Computed values

Bi2O2Se (space group I4/mmm) | the study of doping limits (r²SCAN, against HSE06's band edges) | n-type dopability limit below the conduction-band minimum (CBM) -0.46 eV | p-type pinning energy relative to the VBM 0.20 eV
Ge2As2Te5 (space group P-3m1) | the study of doping limits (r²SCAN+rVV10, against HSE06's band edges) | n-type dopability limit below the conduction-band minimum (CBM) 0.66 eV | p-type pinning energy relative to the VBM -0.01 eV | lower of the n-type and p-type doping limits -0.01 eV
ScNbNi2Sn2 (space group R3m) | the study of doping limits (r²SCAN+rVV10, against HSE06's band edges) | n-type dopability limit below the conduction-band minimum (CBM) -0.29 eV | p-type pinning energy relative to the VBM -0.05 eV
MgAg2SiS4 (space group I-42m) | the study of doping limits (r²SCAN, against HSE06's band edges) | n-type dopability limit below the conduction-band minimum (CBM) 1.47 eV | p-type pinning energy relative to the VBM 0.15 eV
Ge3Te2Se (space group P-3m1) | the study of doping limits (r²SCAN+rVV10, against HSE06's band edges) | n-type dopability limit below the conduction-band minimum (CBM) 0.51 eV | p-type pinning energy relative to the VBM -0.78 eV
Ag2BaSiSe4 (space group I-42m) | the study of doping limits (r²SCAN+rVV10, against HSE06's band edges) | n-type dopability limit below the conduction-band minimum (CBM) 0.95 eV
InBiBa2Se5 (space group Cmc21) | the study of doping limits (r²SCAN, against HSE06's band edges) | n-type dopability limit below the conduction-band minimum (CBM) 0.09 eV
CaSrSi (space group Pnma) | the study of doping limits (r²SCAN+rVV10, against HSE06's band edges) | n-type dopability limit below the conduction-band minimum (CBM) -0.769 eV | p-type pinning energy relative to the VBM -0.28 eV
grossular garnet Al2Ca3Si3O12 | the study of doping limits (r²SCAN, against HSE06's band edges) | n-type dopability limit below the conduction-band minimum (CBM) 1.42 eV | p-type pinning energy relative to the VBM 0.86 eV
Sc2BaTe4 (space group Pnma) | the study of doping limits (r²SCAN+rVV10, against HSE06's band edges) | n-type dopability limit below the conduction-band minimum (CBM) -0.57 eV | p-type pinning energy relative to the VBM -0.66 eV
Hg3MgTe4 (space group P-43m) | the study of doping limits (r²SCAN+rVV10, against HSE06's band edges) | n-type dopability limit below the conduction-band minimum (CBM) -0.28 eV | p-type pinning energy relative to the VBM -0.04 eV | max(n-type doping limit below CBM, p-type doping limit above VBM) -0.04 eV
CuSbS (space group Pnma) | the study of doping limits (r²SCAN, against HSE06's band edges) | n-type dopability limit below the conduction-band minimum (CBM) -0.06 eV | p-type pinning energy relative to the VBM -0.79 eV
SnMgSb2 (space group I-42d) | the study of doping limits (r²SCAN+rVV10, against HSE06's band edges) | n-type dopability limit below the conduction-band minimum (CBM) 0.02 eV | p-type pinning energy relative to the VBM 0.14 eV | max(n-type doping limit below CBM, p-type doping limit above VBM) 0.14 eV
Ca3N2 (space group C2/m) | the study of doping limits (r²SCAN, against HSE06's band edges) | n-type dopability limit below the conduction-band minimum (CBM) 0.33 eV | p-type pinning energy relative to the VBM 0.55 eV | lower of the n-type and p-type doping limits 0.33 eV
K2SiTe5 (space group I4/mcm) | the study of doping limits (r²SCAN, against HSE06's band edges) | n-type dopability limit below the conduction-band minimum (CBM) 0.638 eV
GaCdON (space group Pca21) | the study of doping limits (r²SCAN, against HSE06's band edges) | n-type dopability limit below the conduction-band minimum (CBM) -1.26 eV | p-type pinning energy relative to the VBM 1.79 eV
SnIn2ZnP4 (space group I-42m) | the study of doping limits (r²SCAN+rVV10, against HSE06's band edges) | n-type dopability limit below the conduction-band minimum (CBM) 0.28 eV | p-type pinning energy relative to the VBM 0.35 eV
BiSb7Te12 (space group C2/m) | the study of doping limits (r²SCAN+rVV10, against HSE06's band edges) | n-type dopability limit below the conduction-band minimum (CBM) 0.17 eV | p-type pinning energy relative to the VBM -0.49 eV
Cu2InAlSe3S (space group P1) | the study of doping limits (r²SCAN+rVV10, against HSE06's band edges) | n-type dopability limit below the conduction-band minimum (CBM) 0.48 eV | p-type pinning energy relative to the VBM -0.15 eV
CuYBaS3 (space group Cmcm) | the study of doping limits (r²SCAN+rVV10, against HSE06's band edges) | n-type dopability limit below the conduction-band minimum (CBM) 0.32 eV | p-type pinning energy relative to the VBM -0.37 eV
CdGe2O5 (space group P-1) | the study of doping limits (r²SCAN, against HSE06's band edges) | n-type dopability limit below the conduction-band minimum (CBM) -0.62 eV | p-type pinning energy relative to the VBM 1.32 eV
Mg2SrN2 (space group P-3m1) | the study of doping limits (r²SCAN+rVV10, against HSE06's band edges) | n-type dopability limit below the conduction-band minimum (CBM) 0.11 eV | p-type pinning energy relative to the VBM 0.32 eV
Zn4CdTe4S (space group Imm2) | the study of doping limits (r²SCAN+rVV10, against HSE06's band edges) | n-type dopability limit below the conduction-band minimum (CBM) 0.17 eV | p-type pinning energy relative to the VBM -0.55 eV | lower of the n-type and p-type doping limits -0.55 eV
Pd2La2O7 (space group Fd-3m) | the study of doping limits (r²SCAN, against HSE06's band edges) | n-type dopability limit below the conduction-band minimum (CBM) -0.61 eV | p-type pinning energy relative to the VBM 0.25 eV | lower of the n-type and p-type doping limits -0.61 eV